{"compound": "ZrNiSi", "space_group": "P63mc, hexagonal", "method": "HSE06", "elastic stiffness constant C33 [GPa]": 257.8, "elastic stiffness constant C44 [GPa]": 120.8, "isotropic Poisson ratio (VRH)": 0.244, "longitudinal wave speed cL in a polycrystal [km/s]": 6.825, "transverse acoustic velocity vT in polycrystalline form [km/s]": 3.973, "Debye temperature derived from elastic moduli [K]": 530.9}
{"compound": "MgScZr", "space_group": "P3m1, trigonal", "method": "PBEsol", "elastic stiffness constant C33 [GPa]": 136.6, "elastic stiffness constant C44 [GPa]": 25.77, "ħω_p (directional average) [eV]": 3.091, "Drude plasma frequency for light polarized in the basal plane [eV]": 3.313, "intraband plasma energy for polarisation parallel to the c axis [eV]": 2.592, "directionally averaged resistivity–mean free path product [10⁻¹⁶ Ω m²]": 14.81}
{"compound": "ZrAuIn", "space_group": "P63mc, hexagonal", "method": "PBEsol", "elastic stiffness constant C33 [GPa]": 128.7, "elastic stiffness constant C44 [GPa]": 59.39, "isotropic Poisson ratio (VRH)": 0.294, "longitudinal wave speed cL in a polycrystal [km/s]": 4.115, "transverse acoustic velocity vT in polycrystalline form [km/s]": 2.224, "Debye temperature derived from elastic moduli [K]": 270.5}
{"compound": "ordered Ta0.5Nb1.5Se", "space_group": "P4mm, tetragonal", "method": "rVV10", "elastic stiffness constant C33 [GPa]": 72.32, "elastic stiffness constant C44 [GPa]": 21.78, "isotropic Poisson ratio (VRH)": 0.267}
{"compound": "YSc3C2Te2", "space_group": "P3m1, trigonal", "method": "PBEsol", "elastic stiffness constant C33 [GPa]": 185.6, "elastic stiffness constant C44 [GPa]": 75.16, "isotropic Poisson ratio (VRH)": 0.254, "longitudinal wave speed cL in a polycrystal [km/s]": 5.746, "transverse acoustic velocity vT in polycrystalline form [km/s]": 3.300, "Debye temperature derived from elastic moduli [K]": 411.9}
{"compound": "TiW2Ru5Al2", "space_group": "P4/mmm, tetragonal", "method": "PBEsol", "elastic stiffness constant C33 [GPa]": 380.3, "elastic stiffness constant C44 [GPa]": 137.4, "isotropic Poisson ratio (VRH)": 0.296, "longitudinal wave speed cL in a polycrystal [km/s]": 6.039, "transverse acoustic velocity vT in polycrystalline form [km/s]": 3.249, "Debye temperature derived from elastic moduli [K]": 448.9}
{"compound": "CuGa3P2Te2", "space_group": "P-4m2, tetragonal", "method": "PBEsol", "elastic stiffness constant C33 [GPa]": 102.7, "elastic stiffness constant C44 [GPa]": 44.00, "isotropic Poisson ratio (VRH)": 0.280, "longitudinal wave speed cL in a polycrystal [km/s]": 4.705, "transverse acoustic velocity vT in polycrystalline form [km/s]": 2.600, "Debye temperature derived from elastic moduli [K]": 302.2}
{"compound": "GeSi8C", "space_group": "R3m", "method": "PBEsol", "elastic stiffness constant C33 [GPa]": 224.6, "elastic stiffness constant C44 [GPa]": 55.41, "isotropic Poisson ratio (VRH)": 0.254, "empirically predicted hardness HV [GPa]": 8.550, "longitudinal wave speed cL in a polycrystal [km/s]": 7.816, "transverse acoustic velocity vT in polycrystalline form [km/s]": 4.489}